{"compound": "ZrV₂O₄", "space_group": "Imma", "method": "DFT-PBEsol", "B0 [GPa]": 227}
{"compound": "Al3BAs3Sb", "space_group": "P3m1", "method": "r2SCAN+SOC", "cell volume per atom [Å³/atom]": 22.2}